Computed values

We ran HSE03 on SnTiV₂ (space group Ama2, #40) and found that its DOS near EF (about ±0.2 eV) is 1.236 states/eV per atom.

We ran HSE06 on Cu₄ScZn (space group F-43m, #216) and found that its DOS near EF (about ±0.2 eV) is 0.373 states/eV per atom, its VRH shear modulus G is 49.02 GPa, its E_Hill is 128.1 GPa, its C11 is 163.2 GPa, its C12 is 84.25 GPa and its C44 is 56.68 GPa.

When ZrHfNbN3 (space group P3m1) (-2.25% biaxial strain in the (0001) plane) is calculated with optPBE-vdW, the DOS near EF (about ±0.2 eV) is 0.355 states/eV per atom and the mean in-plane stress (negative in compression) is -10.11 GPa.

When NiPt₃Ta₆ (space group Amm2, #38) is calculated with optB86b-vdW, the DOS near EF (about ±0.2 eV) is 0.774 states/eV per atom.

When Al₂PtRh (space group Fm-3m, #225) is calculated with TM, the DOS near EF (about ±0.2 eV) is 0.649 states/eV per atom and the Fermi-surface average of vF is 4.726 10⁵ m/s.

When N₄TiW₂Zr (space group Amm2, #38) (on the lattice of TiNbW2N4) is calculated with r2SCAN, the DOS near EF (about ±0.2 eV) is 0.140 states/eV per atom.

We ran HSE06 on GeHfS₂ (space group R-3m, #166) (on the lattice of HfSnS2) and found that its DOS near EF (about ±0.2 eV) is 0.390 states/eV per atom and its Fermi-surface average of vF is 7.334 10⁵ m/s.

When Cu₃GeY (space group P4mm, #99) is calculated with GAM, the DOS near EF (about ±0.2 eV) is 0.620 states/eV per atom.

We ran r2SCAN on CGe₂Sn₃ (space group I-4m2, #119) (-1% uniaxial strain along [001]) and found that its DOS near EF (about ±0.2 eV) is 0.096 states/eV per atom, its strain-induced change in total energy is 0.577 meV atom⁻¹ and its uniaxial stress (tension positive) is -0.792 GPa.

Measurements on CrTe (P63/mmc) find an ordered moment of 2.45 μB (NiAs type, for Cr). When NiAs-type CrTe is calculated with MS-PBEl, the DOS near EF (about ±0.2 eV) is 0.371 states/eV per atom, the spin polarisation near the Fermi level is 95.81 % and the maximum spin magnetic moment on a single atom is 3.892 μB.

We ran rev-vdW-DF2 on As2Te2Se (space group P21/m) (remark: doubtful) and found that its DOS near EF (about ±0.2 eV) is 0.302 states/eV per atom.

When AlPtZr (space group P-62m, #189) is calculated with WC, the DOS near EF (about ±0.2 eV) is 0.444 states/eV per atom.

When CaCu5-type Pt₅Sr (+1.2% biaxial strain in the (10-10) plane) is calculated with r2SCAN, the DOS near EF (about ±0.2 eV) is 0.585 states/eV per atom, the strain-induced change in total energy is 4.993 meV atom⁻¹ and the mean in-plane stress (negative in compression) is 3.568 GPa.

When CNRu₂Ta₂ (space group Pm, #6) is calculated with PBEsol, the DOS near EF (about ±0.2 eV) is 0.578 states/eV per atom, the VRH shear modulus G is 79.58 GPa, the E_Hill is 214.0 GPa, the orientationally averaged unscreened plasma frequency is 2.894 eV, the direction-averaged resistivity scaling figure of merit (ρ0λ) is 15.59 10⁻¹⁶ Ω m² and the Poisson's ratio νH in the Hill approximation is 0.344.

When GeIrPdSi (space group Cmmm, #65) is calculated with LDA, the DOS near EF (about ±0.2 eV) is 0.369 states/eV per atom.

We ran HSE06 on VPd3Au2 (space group Cmmm) (remark: not the ground state) and found that its DOS near EF (about ±0.2 eV) is 0.275 states/eV per atom, its spin polarisation near the Fermi level is 18.16 % and its maximum spin magnetic moment on a single atom is 2.444 μB.

When N₄NbVZr₂ (space group Pmm2, #25) is calculated with LDA, the DOS near EF (about ±0.2 eV) is 0.567 states/eV per atom.

We ran r2SCAN-L on AlGa₂PSb₂ (space group P3m1, #156) (+1.5% uniaxial strain along [1-100]) and found that its DOS near EF (about ±0.2 eV) is 0.036 states/eV per atom.

We ran r2SCAN on Co4HfNbSi4 (space group Cmmm) (+0.8% uniaxial strain along [100]) and found that its DOS near EF (about ±0.2 eV) is 0.423 states/eV per atom, its strain-induced change in total energy is 0.903 meV atom⁻¹ and its uniaxial stress (tension positive) is 2.728 GPa.

When CoRuTa (space group P6₃/mmc, #194) (at 3 GPa) is calculated with r2SCAN+rVV10, the DOS near EF (about ±0.2 eV) is 0.592 states/eV per atom.

We ran LAK on Rh₄W (space group I4/mmm, #139) and found that its DOS near EF (about ±0.2 eV) is 0.936 states/eV per atom.

We ran HSE06 on S₂Te₂TiV (space group P-6m2, #187) and found that its DOS near EF (about ±0.2 eV) is 0.326 states/eV per atom, its spin polarisation near the Fermi level is -76.83 % and its maximum spin magnetic moment on a single atom is 1.541 μB.

We ran r2SCAN+SOC on PbTe₃ (space group P4/mmm, #123) (remark: doubtful) and found that its DOS near EF (about ±0.2 eV) is 0.451 states/eV per atom.

When CsF₆HgK (space group P3m1, #156) (on the lattice of CsRbHgF6) is calculated with HSE06 (remark: doubtful: the average over energy may be far from the value at the Fermi level itself, and can even change the other way), the DOS near EF (about ±0.2 eV) is 0.927 states/eV per atom.

We ran rMGGAC on AuMg₂N (space group R3m, #160) and found that its DOS near EF (about ±0.2 eV) is 0.126 states/eV per atom.

When MoCo (space group P4/mmm) (-1% biaxial strain in the (001) plane) is calculated with BEEF-vdW, the DOS near EF (about ±0.2 eV) is 0.658 states/eV per atom, the Fermi-surface average of vF is 5.326 10⁵ m/s, the strain-induced change in total energy is 3.852 meV atom⁻¹ and the mean in-plane stress (negative in compression) is -4.519 GPa.

We ran PBEsol on MnPd2Pb (space group Fm-3m) and found that its DOS near EF (about ±0.2 eV) is 0.492 states/eV per atom, its Fermi-surface average of vF is 6.200 10⁵ m/s, its spin polarisation near the Fermi level is -8.02 % and its maximum spin magnetic moment on a single atom is 4.043 μB.

When BNZr₃ (space group R-3, #148) is calculated with r2SCAN, the DOS near EF (about ±0.2 eV) is 0.667 states/eV per atom.

We ran LDA on HfInNiPt (space group F-43m, #216) and found that its DOS near EF (about ±0.2 eV) is 0.639 states/eV per atom and its Fermi-surface average of vF is 4.512 10⁵ m/s.

When C₄MoTi₄W (space group Pm, #6) (+0.75% biaxial strain in the (001) plane) is calculated with mBEEF, the DOS near EF (about ±0.2 eV) is 0.305 states/eV per atom.

We ran r2SCAN+rVV10 on GaMoY (space group P4/nmm, #129) and found that its DOS near EF (about ±0.2 eV) is 0.382 states/eV per atom, its spin polarisation near the Fermi level is 36.31 % and its maximum spin magnetic moment on a single atom is 0.268 μB.

We ran TM on Br₃IMo₂O₂ (space group P1, #1) (remark: doubtful) and found that its DOS near EF (about ±0.2 eV) is 0.419 states/eV per atom and its maximum spin magnetic moment on a single atom is 1.072 μB.